| compound | space group | system | theory | vacuum work function [eV] |
|---|---|---|---|---|
| N2TaW(11-20) | P3m1, #156 | thickness t = 4.5 Å | DFT-PBEsol | 3.54 |